r²SCAN run on Pt2RhIn in I4/mmm finished: average Bader volume of Pt = 17.8 Å^3, average Bader volume of Rh = 15.2 Å^3, average Bader volume of In = 13.2 Å^3
r²SCAN run on tetragonal As4 La2 Nb1 Rh3 in P-4m2, no. 115 finished: average Bader volume of La = 21.3 Å^3, average Bader volume of Nb = 16.6 Å^3, average Bader volume of Rh = 19.2 Å^3, average Bader volume of As = 19.2 Å^3
r²SCAN run on cubic Au1 Cu4 Mn1 in F-43m, no. 216 finished: average Bader volume of Mn = 11.8 Å^3, average Bader volume of Cu = 11.9 Å^3, average Bader volume of Au = 20.0 Å^3
r²SCAN+rVV10 run on monoclinic K2 Pa1 Se6 Y2 in C2/m, no. 12 finished: average Bader volume of K = 22.2 Å^3, average Bader volume of Y = 15.3 Å^3, average Bader volume of Pa = 21.3 Å^3, average Bader volume of Se = 40.0 Å^3
r²SCAN run on orthorhombic Ca2 Sn1 Zn1 in Amm2, no. 38 finished: average Bader volume of Ca = 16.7 Å^3, average Bader volume of Zn = 35.6 Å^3, average Bader volume of Sn = 45.6 Å^3
r²SCAN run on monoclinic Au2 Pd1 Sb4 in C2/m, no. 12 finished: average Bader volume of Pd = 18.6 Å^3, average Bader volume of Au = 23.7 Å^3, average Bader volume of Sb = 24.9 Å^3
r²SCAN+rVV10 run on orthorhombic Na1 Nb1 O7 Se2 in Cmc2_1, no. 36 finished: average Bader volume of Na = 9.1 Å^3, average Bader volume of Nb = 9.0 Å^3, average Bader volume of Se = 13.5 Å^3, average Bader volume of O = 15.1 Å^3
r²SCAN run on orthorhombic Mo1 Nb1 V2 in Pmma, no. 51 finished: average Bader volume of Nb = 15.8 Å^3, average Bader volume of V = 13.1 Å^3, average Bader volume of Mo = 18.2 Å^3